Computed values

Formula & Space group & Functional & Remark & Result \\
\hline
Zn₂AuLaGe & I4mm, No. 107 & GGA-PBEsol & - & lowest optical phonon frequency at Γ (imaginary shown as negative) 62.96 cm-1 \\
PdBaO₃ & P6₃mc, No. 186 & SevenNet-0 (machine-learned potential) & - & lowest optical phonon frequency at Γ (imaginary shown as negative) 57.45 cm-1 \\
La₆PS₅ & C2/m, No. 12 & GGA-PBEsol & - & lowest optical phonon frequency at Γ (imaginary shown as negative) 93.01 cm-1 \\
Zr₂Hf₃C₂N₃ & I4mm, No. 107 & GGA-PBEsol & - & lowest optical phonon frequency at Γ (imaginary shown as negative) 93.51 cm-1 \\
SnInCu & P4/nmm, No. 129 & MACE-MPA-0 (machine-learned potential) & - & lowest optical phonon frequency at Γ (imaginary shown as negative) 52.67 cm-1 \\
Ge₃As₂P & C2/m, No. 12 & MACE-MPA-0+D3(BJ) (machine-learned potential) & - & lowest optical phonon frequency at Γ (imaginary shown as negative) 55.34 cm-1 \\
CsRbO & R3m & r²SCAN & doubtful: it relaxed to a cell whose proportions differ from the given one's by over 8% & lowest optical phonon frequency at Γ (imaginary shown as negative) 66.91 cm-1 \\
Zn₂NiSc₃ & Cmmm, No. 65 & PET-OMat-S (machine-learned potential) & - & lowest optical phonon frequency at Γ (imaginary shown as negative) 37.78 cm-1 \\
Zr2GaC & R3m & PET-OMat-S (machine-learned potential) & - & lowest optical phonon frequency at Γ (imaginary shown as negative) 89.65 cm-1 \\
Mo₂WS₃Te₃ & Cm, No. 8 & rVV10 & - & lowest optical phonon frequency at Γ (imaginary shown as negative) 81.26 cm-1 \\
RhLiS₂ & P-3m1, No. 164 & MACE-MPA-0 (machine-learned potential) & - & lowest optical phonon frequency at Γ (imaginary shown as negative) 181.5 cm-1 \\
Hf3TiTe8 & R-3m & rev-vdW-DF2 & - & lowest optical phonon frequency at Γ (imaginary shown as negative) 26.52 cm-1 \\
BaSe₂S & P-42₁m, No. 113 & SevenNet-l3i5 (machine-learned potential) & - & lowest optical phonon frequency at Γ (imaginary shown as negative) -37.49 cm-1 \\
GaIn₄AsSb₄ & Imm2, No. 44 & PET-MAD-S 1.6 (machine-learned potential) & - & lowest optical phonon frequency at Γ (imaginary shown as negative) 37.93 cm-1 \\
Zn₅Pd & Amm2, No. 38 & MACE-MPA-0 (machine-learned potential) & - & lowest optical phonon frequency at Γ (imaginary shown as negative) 70.29 cm-1 \\
Ag₂B₂SSe₃ & C2, No. 5 & PET-MAD-S 1.6 (machine-learned potential) & - & lowest optical phonon frequency at Γ (imaginary shown as negative) 40.09 cm-1 \\
Sn₃Ni₂ & P6₃/mmc, No. 194 & PET-OMat-S (machine-learned potential) & - & lowest optical phonon frequency at Γ (imaginary shown as negative) 57.49 cm-1 \\
ZrNbW2N4 & P-6m2 & GGA-PBEsol & - & lowest optical phonon frequency at Γ (imaginary shown as negative) 80.70 cm-1 \\
Ti₆CO₂ & Pnnm, No. 58 & MACE-MPA-0 (machine-learned potential) & - & lowest optical phonon frequency at Γ (imaginary shown as negative) 108.7 cm-1 \\
CoMn₃ & P4/mmm, No. 123 & SevenNet-l3i5 (machine-learned potential) & doubtful: it relaxed to a cell whose proportions differ from the given one's by over 8% & lowest optical phonon frequency at Γ (imaginary shown as negative) 195.1 cm-1 \\
AlAg₂BaSe₄ & I222, No. 23 & GGA-PBEsol & - & lowest optical phonon frequency at Γ (imaginary shown as negative) 41.88 cm-1 \\
In₂Sc₄O & I4/mmm, No. 139 & GGA-PBEsol & - & lowest optical phonon frequency at Γ (imaginary shown as negative) 87.02 cm-1 \\
K₂RbH₂F & I4/mmm, No. 139 & GGA-PBEsol & - & lowest optical phonon frequency at Γ (imaginary shown as negative) 62.03 cm-1; ε∞ (isotropic average) 2.596; directionally averaged long-wavelength refractive index 1.611; birefringence (ne − no) 0.003 \\
FeMo₂Ta₃ & P4/mmm, No. 123 & r²SCAN & - & lowest optical phonon frequency at Γ (imaginary shown as negative) 71.45 cm-1 \\
Rb₂TeBr₄I₂ & I4/m, No. 87 & PET-MAD-S 1.6+D3(BJ) (machine-learned potential) & - & lowest optical phonon frequency at Γ (imaginary shown as negative) 22.24 cm-1 \\
Zn₄HgTe₅ & Imm2, No. 44 & MACE-MPA-0+D3(BJ) (machine-learned potential) & - & lowest optical phonon frequency at Γ (imaginary shown as negative) 26.10 cm-1 \\
RuTaHf₂ & P4/mmm, No. 123 & GGA-PBEsol & - & lowest optical phonon frequency at Γ (imaginary shown as negative) 99.80 cm-1 \\
Cu₂MgSiSe₄ & I-42m, No. 121 & PET-OMat-S (machine-learned potential) & - & lowest optical phonon frequency at Γ (imaginary shown as negative) 59.91 cm-1 \\
Mg5La4Y & P4/mmm & PET-OMat-S (machine-learned potential) & - & lowest optical phonon frequency at Γ (imaginary shown as negative) 44.44 cm-1 \\
CaLaCuTe3 & P21/m & GGA-PBEsol & - & lowest optical phonon frequency at Γ (imaginary shown as negative) 26.20 cm-1 \\
NaZr2AsTe2 & R-3m & GGA-PBEsol & - & lowest optical phonon frequency at Γ (imaginary shown as negative) 78.16 cm-1 \\
CsAlH2 & Cmcm & GGA-PBEsol & - & lowest optical phonon frequency at Γ (imaginary shown as negative) 52.95 cm-1 \\